Calculated properties

PBEsol predicts that the band of the antisymmetric N-C stretch of CH3 bonded to N (3 modes per cell) at the reacting site after the step Ge-O-H* + Hf(NMe2)4 → Ge-O-Hf(NMe2)3* + HNMe2 (earlier: GeCl4 binds at O-H and loses Cl as HCl, then H2O replaces the grafted group's Cl with OH, releasing HCl (three times)) on OH-terminated α-cristobalite SiO2(101) with 4.9 single Si-OH groups per nm² (lateral cell size 1.6 nm²) (remark: not checked against measurements; the product may have lower forms; rough, from few k-points) has an in-plane IR intensity per cell (x + y) of 130 km/mol.